First-principles data

We ran HSEsol on beryllium selenide in P63mc and found that its volume is 16.8 Å³ per atom.
When Li2BeSi in P63/mmc is calculated with DFT-PBE, the volume is 13.8 Å³ per atom.